Calculated properties

hydroxylated monoclinic HfO2(-111) surface (2.3 terminal OH/nm², 2.3 bridging OH/nm²), surface O atom (bonded to 3 Hf, and to Hf of the adsorbate; 1.3 Å below the adsorbate-free surface's top heavy atom) beside the adsorbed product of the step O-Hf(NEtMe)3* → O-Hf(NEtMe)(NMeCHMe)* + HNEtMe (earlier: Hf(NEtMe)4 binds at O-H and loses NEtMe as HNEtMe), coverage 0.76 per nm² by r2SCAN on r2SCAN+rVV10 geometries (remark: the product may have lower forms) → initial-state Bader charge of O (no core hole) -1.34 e, Bader atomic charge q(O) in the core-hole final state, hole charge counted -0.82 e
gas-phase dissociation PH(iPr)⁻ → P(iPr)⁻ + H by ωB97M-V//ωB97X-D3(BJ) (remark: not checked against measurements) → ΔE_diss(0 K) 3.50 eV
elementary step CCHCCHC* + * → CCHC* + CHC* on Ru(0001) by rev-vdW-DF2 (remark: this method missed its lab check) → activation energy from the adsorbed reactant 1.18 eV
the aqueous equilibrium [TaO(OH)3(H2O)2] + C4H7NO4 ⇌ [Ta(C4H5NO4)(OH)3] + 3 H2O, ligand, in any protonation state: iminodiacetate by ωB97M-V/SMD//B3LYP-D4 with 12 explicit outer waters plus a DLPNO-CCSD(T) correction found without them (remark: not checked against measurements, and ωB97M-V/SMD's mean absolute error on binding constants is 1.8 log units) → decimal logarithm of the equilibrium constant K at 25 °C 2.1
ordered Hf0.5Zr0.5O2 [#7], defect pair of a Zr vacancy and a F atom occupying an O lattice site, polar orthorhombic phase, Hf and Zr in alternate (001) planes, charge -1, on the O site with 2 Hf at 2.04 to 2.13 Å and 1 Zr at 2.17 Å, atom: Hf with 6 O at 2.05 to 2.24 Å and 1 F at 2.13 Å, 2.1 Å from the defect by r2SCAN ΔSCF (remark: such values missed their lab check, which had only other elements; the frozen core may make Hf's shifts 10 to 20% too large) → Hf 4f core-level binding energy shift from the defect-free crystal -0.10 eV, initial-state component of the hafnium 4f XPS chemical shift, referenced to the defect-free host -0.14 eV, final-state relaxation contribution to the Hf 4f BE shift from the perfect-lattice value 0.04 eV
Cu adatom at a close-packed Ir(100) step by DFT-PBEsol (remark: the same calculation in r2SCAN+rVV10 missed its lab check on barriers) → migration barrier on the upper terrace, by hopping 0.742 eV, step-edge diffusion barrier (hopping along the step's foot) 0.626 eV, barrier for adatom descent by rolling over the step edge, from the upper-edge site 0.955 eV, Schwoebel barrier for hopping over the step edge (descent saddle less terrace saddle) 0.200 eV
the gas-phase dissociative ionization e⁻ + ZnCl2(AsH3) → ZnCl(AsH3) + Cl⁺ + 2 e⁻ by PBE0-D3(BJ)//ωB97X-D3(BJ) (remark: not checked against measurements) → thermochemical reaction threshold ΔE(0 K) 17.42 eV
amorphous Al2O3 with 7.2 OH/nm², reaction O-H* + SiHCl3 → O-SiCl3* + H2, 1.11 nm² cell by optB88-vdW//r2SCAN+rVV10 (remark: r2SCAN+rVV10 missed its lab check on barriers; a higher saddle may lie on the way; one patch of a glass that a learned potential made; other bonds change too; the slab has a lower form) → apparent barrier (transition state vs. separated reactants) -0.32 eV